{"compound": "CHF3 on F-terminated monoclinic HfO2(-111), 18.3 F per nm²", "system": "associative (non-dissociative) adsorption at 0.76 nm⁻²", "method": "RPBE-D3//r2SCAN+rVV10", "remark": "not checked against measurements; the surface is metastable, as it has a lower form", "adsorption energy E_ads (negative = exothermic) [eV]": -0.03}
{"compound": "a-InGaZnO4 (low density, 5.53 g/cc)", "system": "In atom (neighbours O at 2.10, 2.13, 2.13, 2.14 and 2.18 Å; nearest metal Zn at 2.96 Å; 5.89 Å from the defect) at an O vacancy holding one H (charge 0; as H on metal; the missing O was bonded to 2 In and 1 Ga; nearest metals Ga at 1.7 Å, In at 2.6 Å, Ga at 2.9 Å, Zn at 3.2 Å and Ga at 3.5 Å)", "method": "LAK on r2SCAN geometries", "remark": "not checked against measurements; a learned potential made the glass; it may ionize in a larger cell; the isotropic part lacks core polarization; this form is never the stable one in HSE06", "isotropic part of the ¹¹⁵In hyperfine tensor [MHz]": 202, "A_min(¹¹⁵In) (hyperfine principal value of smallest magnitude) [MHz]": 201, "second-strongest principal hyperfine coupling to the indium-115 nucleus [MHz]": 202, "¹¹⁵In hyperfine interaction along the principal axis of strongest coupling [MHz]": 204}
{"compound": "gas-phase dissociative ionization e⁻ + BH2(NEt2) → BH2⁺ + NEt2 + 2 e⁻", "method": "B2GP-PLYP-D3(BJ)//ωB97X-D3(BJ)", "remark": "not checked against measurements", "0 K thermochemical limit for the reaction [eV]": 13.75}
{"compound": "Ca5Pt2", "space_group": "No. 15", "system": "r2SCAN-optimized geometry with lattice parameters b < c < a", "method": "r2SCAN + SOC + Boltzmann transport with a constant mean free path", "remark": "the same calculation in r2SCAN missed its lab check", "direction-averaged initial slope dρ_H/dB of the ordinary Hall resistivity at 295 K (negative if electron-like) [×10⁻¹⁰ m³/C]": -3.05}
{"compound": "Mn-doped polar orthorhombic Hf0.5Zr0.5O2 (Pca2₁) with Mn on 6.25% of cation sites and charge-compensating vacancies on 3.12% of O sites", "system": "0 GPa, one Hf15Zr15Mn2O62 quasirandom supercell, spatially uniform +P to −P switching, tetragonal pathway", "method": "r2SCAN", "remark": "the same calculation in r2SCAN+rVV10 missed its lab check; real films switch at far lower fields", "forward-switching intrinsic E_c, from the steepest gradient of the energy–polarization path [MV/cm]": 10.2, "intrinsic coercive field from the maximum slope of the switching path, backward [MV/cm]": 6.1}
{"compound": "(0001)-oriented α-Al2O3 with a hydroxylated surface (15.3 bridging OH sites/nm²)", "system": "band of the bend of OH bonded to two Al (the 2nd highest in wavenumber of 4 such; 2 modes per cell) at the reacting site before the step O-H* + O-MoF5* → (O)2MoF4* + HF (earlier: MoF6 binds at O-H and loses F as HF), supercell cross-section 1.4 nm²", "method": "PBEsol", "remark": "such values missed their lab check in r2SCAN+rVV10", "intensity-weighted band center in the harmonic approximation [1/cm]": 832}
{"compound": "Li adatom on free-standing 1H-WS2 monolayer with a W monovacancy", "system": "initial adsorption site, periodic layer of 80 atoms per supercell", "method": "r2SCAN+rVV10", "HOMO energy relative to the vacuum level on the atom's side [eV]": -5.23, "energy of the lowest unoccupied state referenced to the atom-side vacuum level [eV]": -4.91}
{"compound": "charge-compensated Sc-doped tetragonal Hf0.5Zr0.5O2 (P42/nmc) with Sc on 6.25% of cation sites and vacancies on 1.56% of O sites", "system": "epitaxial constraint: polar phase (111), biaxial strain -1%, orientation of lowest energy for this phase, 1 SQS, Hf15Zr15Sc2O63", "method": "r2SCAN", "remark": "the same calculation in r2SCAN+rVV10 missed its lab check", "energy relative to the polar o-phase (Pca2_1) film [meV per formula unit]": 32.2}
{"compound": "monoclinic ZrO2", "space_group": "No. 14", "system": "Y incorporated on the Zr sublattice, q = -1", "method": "r2SCAN", "remark": "such values missed their lab check", "initial-state O 1s core-level shift (CLS, binding-energy scale) from the perfect lattice for one atom in the shell 2.2 Å from the defect center, ranked 3rd of the shell's 3 site classes by decreasing value [eV]": -0.54, "O 1s BE shift vs. defect-free bulk in the initial-state approximation (single atom 2.2 Å from the defect centre, 2nd highest in value of 3 environments at this distance) [eV]": -0.45, "oxygen 1s initial-state core-level shift (CLS) in binding energy with respect to the pristine crystal, for the one atom with the highest value among 3 inequivalent types 2.2 Å from the center of the defect [eV]": -0.37, "mean O 1s BE shift vs. defect-free bulk in the initial-state approximation (2 atoms 2.3 Å from the defect centre, lower-valued of 2 groups at this distance) [eV]": -0.41, "initial-state chemical shift of the oxygen 1s binding energy, referenced to the perfect lattice, for the atom with the higher value of 2 distinct kinds lying 2.3 Å from the centre of the defect [eV]": -0.27, "O 1s XPS binding energy shift from the pristine host (initial-state approximation, one atom 2.4 Å away from the defect center) [eV]": -0.38}
{"compound": "Pd2Al3", "space_group": "No. 164", "system": "Al vacancy", "method": "RPBE", "remark": "the same calculation in r2SCAN missed its lab check on diffusion in compounds", "migration barrier in the basal plane [eV]": 0.98, "Q⊥c (formation plus migration), stoichiometric crystal at 300 °C [eV]": 2.67, "c-axis migration barrier [eV]": 1.03, "defect formation energy plus migration barrier along the c axis, stoichiometric crystal at 300 °C [eV]": 2.72}
{"compound": "O vacancy with added H near the interface of HfO2/SiO2 on Si0.75Ge0.25(001) strained to Si", "system": "0.1 Å deep in amorphous SiO2, taking interface 1, its contact with the top (001) face of Si0.75Ge0.25, as the origin", "method": "TASK", "remark": "one site in one model; a metastable level in HSE06; the same calculation in HSE06 missed its lab check", "+1/0 CTL relative to the Si0.75Ge0.25 VBM [eV]": 0.55, "0/-1 CTL relative to the Si0.75Ge0.25 VBM [eV]": 0.27}
{"compound": "InAl7N8", "space_group": "No. 8", "system": "Zr incorporated on the Al sublattice, ordered-alloy cell, site 4b, N coordination number 4, mean interatomic distance to these N atoms 1.90 Å", "method": "r2SCAN", "shortest Zr–N bond length, q = 0 [Å]": 2.07, "off-center distance of the Zr dopant, charge state 0 [Å]": 0.22}
{"compound": "InP (F-43m) with Se replacing 3.7% of the P atoms (7.3×10²⁰ cm⁻³)", "system": "non-SOC calculation, ordered array of charge-neutral dopants, undoped r2SCAN+rVV10 cell parameters", "method": "r2SCAN", "remark": "not checked against measurements; the Fermi level is uncertain; the sampled k-points may miss some valleys", "Fermi level position with respect to the conduction band edge (E_F − E_c) [eV]": 0.978}
{"compound": "gas-phase reaction Hf(NMe2)3(NiPr2) → Hf(NHiPr)(NMe2)3 + propene", "method": "transition-state theory on PBE0-D3(BJ)", "remark": "not checked against measurements", "log10 of the first-order rate coefficient at the high-pressure limit, in s⁻¹, at 200 °C": -17.6, "log10 of the first-order rate coefficient at the high-pressure limit, in s⁻¹, at 300 °C": -12.2, "log10 of the first-order rate coefficient at the high-pressure limit, in s⁻¹, at 400 °C": -8.5}
{"compound": "one Li atom on free-standing monolayer h-BN with a Stone-Wales defect", "system": "where it lands from above", "method": "r2SCAN+rVV10", "remark": "the atom heals the defect", "q_Bader(Li) [e]": 0.18, "m_Hirshfeld(Li) [Bohr magnetons]": 0.75, "total magnetization [Bohr magnetons]": 1, "shortest Li–N interatomic distance [Å]": 2.43}
{"compound": "gaseous Ru(C2H4)⁺", "system": "quartet, cation of: (ethylene)ruthenium", "method": "ωB97X-D3(BJ)", "Ru(center)–C(ligand) distance [Å]": 2.186}
{"compound": "dissociation of an isolated CoOI molecule into CoI and O⁻ upon capture of a free electron", "method": "ωB97M-V//ωB97X-D3(BJ)", "remark": "not checked against measurements; unsure, as CCSD(T) disagrees", "0 K thermochemical limit for the reaction [eV]": 2.30}
{"compound": "gaseous Co(CO)(NO)(N2)", "system": "name: carbonyl(dinitrogen)(nitrosyl)cobalt", "method": "ωB97M-V//ωB97X-D3(BJ)", "remark": "spin-contaminated", "E(anion//anion) − E(anion//neutral) [eV]": -0.35}
{"compound": "a 5-layer stack of MoS2 in AbA CaC BcB AbA BaB stacking", "system": "sites lettered from the bottom, anions in capitals", "method": "optB86b-vdW", "remark": "not checked against measurements", "E_v vs. top-surface vacuum level [eV]": -5.413, "conduction band edge with respect to the vacuum level above the slab [eV]": -4.485}
{"compound": "YAl3N4", "space_group": "No. 8", "system": "Ni incorporated on the Y sublattice, ordered alloy", "method": "r2SCAN", "shortest Ni–N bond length, q = +4 [Å]": 1.73, "off-center distance of the Ni dopant, charge state +4 [Å]": 0.54, "shortest Ni–N bond length, q = +3 [Å]": 1.66, "off-center distance of the Ni dopant, charge state +3 [Å]": 0.46, "shortest Ni–N bond length, q = +2 [Å]": 1.80, "off-center distance of the Ni dopant, charge state +2 [Å]": 0.01}
{"compound": "amorphous SiO2 with 4.1 OH per nm²", "system": "band of the rock of CH2 bonded to C and N (mixed with the rock of CH3 bonded to C; the lower in wavenumber of 2 such; 3 modes per cell) at the reacting site after the step O-H* + Hf(NEtMe)4 → O-Hf(NEtMe)3* + HNEtMe, 1.5 nm² cell", "method": "rev-vdW-DF2", "remark": "such values missed their lab check in r2SCAN+rVV10; one small patch, and a learned potential made the glass; the product may have lower forms", "intensity-weighted band center in the harmonic approximation [1/cm]": 774}
{"compound": "P4mm BaTiO3(001) ferroelectric capacitor with SrO-terminated SrIrO3(001) top and bottom electrodes in short circuit", "system": "monodomain ferroelectric of 17 cation planes with TiO2 terminations, cubic-perovskite-type SrIrO3 epitaxially strained to it, atomically sharp interfaces", "method": "PBEsol with a finer k-mesh on r2SCAN+rVV10 geometries", "remark": "the same calculation in HSE06 missed its lab check; a band edge may be pinned at the Fermi level", "n-type SBH (polarization away from the interface) [eV]": 0.77, "electron Schottky barrier height with polarization pointing toward the interface [eV]": 0.20, "hole barrier height for polarization directed away from the interface [eV]": 1.04, "depth of the valence-band maximum below the electrode Fermi level (P toward the interface) [eV]": 1.61}
{"compound": "Zr in place of one Si atom 0.5 Å below the Si-terminated tetragonal MoSi2(112) surface", "system": "Zr relaxes off the site", "method": "RPBE on rescaled rev-vdW-DF2 geometries", "remark": "the same calculation in rev-vdW-DF2 missed its lab check on pure metals", "E_sub (Zr replacing Si, solid Zr and Si as references) [eV]": -0.20, "E_segr from a like site at 4.4 Å depth to this site (negative if exothermic) [eV]": -1.51}
{"compound": "non-crystalline Ga2O3", "system": "O atom (bonded to 3 Ga; 2.68 Å from the defect) at an O vacancy holding two H (charge 0; as two H on metals; the missing O was bonded to 4 Ga; nearest metals Ga at 1.8 Å, Ga at 2.1 Å, Ga at 2.2 Å, Ga at 2.3 Å and Ga at 3.2 Å)", "method": "HSE06 on r2SCAN geometries", "remark": "such values missed their lab check; a learned potential made the glass", "¹⁷O C_Q [MHz]": 6.39}
{"compound": "Y3Ge4", "space_group": "No. 63", "system": "structure optimized with r2SCAN, axes chosen so that c > b > a", "method": "r2SCAN + Boltzmann transport with a constant relaxation time", "remark": "this method missed its lab check on Hall coefficients for a constant mean free path", "weak-field ordinary Hall coefficient at 295 K with the magnetic field along the a axis [×10⁻¹⁰ m³/C]": 7.26, "ordinary low-field Hall coefficient R_H for B ∥ b at 295 K (negative for electrons) [×10⁻¹⁰ m³/C]": 11.6, "ordinary Hall resistivity per unit field ρ_H/B at 295 K for weak B along c (negative for electron-like conduction) [×10⁻¹⁰ m³/C]": 10.3, "direction-averaged initial slope dρ_H/dB of the ordinary Hall resistivity at 295 K (negative if electron-like) [×10⁻¹⁰ m³/C]": 9.75}
{"compound": "gaseous SiMe3(OAc)", "system": "name: (acetato)trimethylsilane", "method": "ωB97X-D3(BJ)", "energy of zero-point vibrations [eV]": 4.462}
{"compound": "fluorinated bixbyite Y2O3(111), with 3.1 F per nm²", "system": "reaction Y* + F* + Hacac(g) → Y(acac)* + HF(g) at a top Y atom (originally bonded to 3 O and 3 F), 1.94 nm² cell", "method": "r2SCAN+rVV10", "remark": "not checked against measurements; a state may be metastable", "reaction energy for uptake of the ligand [eV]": 0.29}
{"compound": "gaseous c-C5F10", "system": "name: decafluorocyclopentane", "method": "ωB97X-D3(BJ)", "Hirshfeld charge per F atom [e]": -0.07, "lowest C Hirshfeld atomic charge [e]": 0.13, "maximum Hirshfeld partial charge among the C atoms [e]": 0.14}
{"compound": "anatase-phase TiO2 with 1 Zn substituted for Ti and 1 O atom removed in a cell of 16 formula units", "system": "most favorable arrangement found, cell and ions relaxed, space group Pm, axes referred to ideal anatase, a ≤ b", "method": "r2SCAN+rVV10", "remark": "not checked against measurements; includes local shifts around the defects", "average polar shift of Ti in the a direction [Å]": 0.000, "site-averaged Ti polar displacement δ_b [Å]": 0.003, "avg. Ti polar shift ∥ c [Å]": 0.006}
{"compound": "gaseous GeCl2(PH3)", "system": "name: dichloro(phosphine)germanium", "method": "ωB97X-D3(BJ)", "Ge(center)–Cl(ligand) distance [Å]": 2.241, "Ge–P interatomic distance [Å]": 2.538, "∠Cl–Ge–Cl [°]": 99, "θ_Cl-Ge-P [°]": 83}
{"compound": "Mo2N", "space_group": "No. 141", "system": "Co incorporated on the Mo sublattice", "method": "r2SCAN", "remark": "not checked against measurements; the host's order may not be its lowest; the perfect host can distort, which makes this less sure; may not be converged with the cell's size", "E_sol(Co), μ_Co = E_bulk(Co), μ_Mo = E_bulk(Mo) [eV]": 0.34}
{"compound": "Pd_Al in RuAl(100) (Al termination, depth 5.8 Å)", "method": "BEEF-vdW on rescaled rev-vdW-DF2 geometries", "remark": "the same calculation in rev-vdW-DF2 missed its lab check on pure metals", "E_sub (Pd replacing Al, solid Pd and Al as references) [eV]": 2.40}